Computed values

With hybrid DFT (HSE06), we obtain for a neutral vacancy on the W sublattice (V(W)) in rhombohedral ordered W0.125Mo0.875 (R-3m) (molybdenum-rich, 32 atoms/cell) (remark: doubtful: it includes the strain energy of another functional's geometry) a defect formation energy of 3.87 eV.